Compound	System	Theory	Remark	Result
gaseous GeMe3(CF3)	name: trimethyl(trifluoromethyl)germane	B2GP-PLYP-D3(BJ)//ωB97X-D3(BJ)	not checked against measurements	ionization energy without geometry relaxation 10.80 eV; adiabatic ionisation potential (AIP) 9.45 eV
gaseous YCl2(OEt)	name: dichloro(ethoxo)yttrium	B2GP-PLYP-D3(BJ)//ωB97X-D3(BJ)	not checked against measurements	ionization energy without geometry relaxation 10.52 eV; adiabatic ionisation potential (AIP) 9.67 eV; vertical electron affinity 0.92 eV; EA (adiabatic) 1.08 eV; vertical detachment energy (VDE) of the anion 1.28 eV